1. a-In–Ga–Zn–O with cation ratio In:Ga:Zn = 2:3:1, In atom (bonded to 6 O; 3.99 Å from the defect) at an O vacancy with one H 2.1 Å away (charge -1; as H on metal; the missing O was bonded to 1 In and 2 Ga; the metals nearest to the vacant site are Ga at 1.6 Å, Ga at 1.6 Å, In at 2.3 Å, Ga at 3.5 Å and Ga at 3.8 Å): LAK on r2SCAN geometries (remark: such values missed their lab check, which had only other elements; a learned potential made the glass; metals trap two of the electrons, and in HSE06 such forms are almost never as stable as charge +1) ¹¹⁵In quadrupolar coupling constant C_Q -61 MHz
2. amorphous indium zinc oxide with an atomic In:Zn ratio of 2:1, In atom (bonded to 5 O at 2.10 to 2.23 Å), sample 8, generated by quenching, no defect introduced: r2SCAN meta-GGA (remark: such values missed their lab check, which had only other elements; a learned potential made the glass) ¹¹⁵In quadrupolar coupling constant C_Q 280 MHz, quadrupolar asymmetry 0.35
3. In2O3 with an amorphous structure, In atom (bonded to 6 O; 3.97 Å from the defect) at an O vacancy holding one H (charge -1; as H on metal; the missing O was bonded to 3 In; nearest metals In at 1.7 Å, In at 1.9 Å, In at 2.2 Å, In at 3.3 Å and In at 3.7 Å): r2SCAN meta-GGA (remark: such values missed their lab check, which had only other elements; a learned potential made the glass; the structure isn't a minimum in HSE06; it may ionize in a larger cell; metals trap two of the electrons, and in HSE06 such forms are almost never as stable as charge +1) ¹¹⁵In quadrupolar coupling constant C_Q 186 MHz, quadrupolar asymmetry 0.77
4. amorphous In-Ga-Zn oxide (In:Ga:Zn = 2:1:2), In atom (bonded to 5 O; 3.19 Å from the defect) at an O vacancy (charge +2; the missing O was bonded to 2 In, 1 Ga and 1 Zn; nearest metals Ga at 2.1 Å, Zn at 2.4 Å, In at 2.4 Å, In at 2.7 Å and Ga at 3.0 Å): r2SCAN meta-GGA (remark: such values missed their lab check, which had only other elements; a learned potential made the glass; includes a lasting rearrangement of the glass; the sign means little, as η is near 1) ¹¹⁵In quadrupolar coupling constant C_Q 178 MHz, quadrupolar asymmetry 0.91
5. amorphous indium zinc oxide with an atomic In:Zn ratio of 5:1, In atom (bonded to 5 O; 3.76 Å from the defect) at interstitial H (charge -1; as a hydroxyl; nearest metals Zn at 2.5 Å, In at 2.6 Å, In at 2.6 Å, In at 2.7 Å and In at 3.1 Å): HSE06 on r2SCAN geometries (remark: such values missed their lab check, which had only other elements; a learned potential made the glass; it may ionize in a larger cell; metals trap two of the electrons, and in HSE06 such forms are almost never as stable as charge +1; includes a lasting rearrangement of the glass) ¹¹⁵In quadrupolar coupling constant C_Q 230 MHz
6. amorphous indium gallium oxide with an atomic In:Ga ratio of 2:1, In atom (bonded to 5 O; 3.60 Å from the defect) at interstitial H (charge -1; as H on metal; nearest metals Ga at 1.6 Å, In at 2.1 Å, In at 2.6 Å, In at 3.2 Å and In at 3.5 Å): LAK on r2SCAN geometries (remark: such values missed their lab check, which had only other elements; a learned potential made the glass; usually not the lowest form at this charge) ¹¹⁵In quadrupolar coupling constant C_Q 302 MHz
7. amorphous indium zinc oxide with an atomic In:Zn ratio of 1:1, In atom (bonded to 5 O; 3.60 Å from the defect) at an O vacancy (charge 0; the missing O was bonded to 3 In; nearest metals In at 2.0 Å, In at 2.3 Å, In at 2.6 Å, Zn at 3.2 Å and Zn at 3.3 Å): HSE06 on r2SCAN geometries (remark: such values missed their lab check, which had only other elements; a learned potential made the glass; it may ionize in a larger cell) ¹¹⁵In quadrupolar coupling constant C_Q -304 MHz
8. amorphous indium gallium oxide with an atomic In:Ga ratio of 3:1, In atom (bonded to 7 O; to 6 O without the defect; 2.70 Å from the defect) at interstitial H (charge +1; as a hydroxyl; nearest metals In at 2.7 Å, In at 2.7 Å, In at 2.8 Å, In at 2.9 Å and In at 3.0 Å): HSE06 on r2SCAN geometries (remark: such values missed their lab check, which had only other elements; a learned potential made the glass; includes a lasting rearrangement of the glass; the sign means little, as η is near 1) ¹¹⁵In quadrupolar coupling constant C_Q -227 MHz